DFT results

amorphous InGaZnO4, Zn atom (neighbours O at 1.93, 1.93, 1.96 and 2.12 Å; nearest metal Zn at 2.94 Å; 3.39 Å from the defect) at an O vacancy (charge +2; the missing O was bonded to 2 In and 1 Zn; nearest metals Zn at 2.0 Å, In at 2.1 Å, In at 2.3 Å, Zn at 2.7 Å and Zn at 3.1 Å) | HSE06 on r2SCAN geometries (remark: such values missed their lab check; a learned potential made the glass; the sign means little, as η is near 1) | ⁶⁷Zn quadrupole coupling constant (C_Q) 19.9 MHz | η<sub>Q</sub> 0.95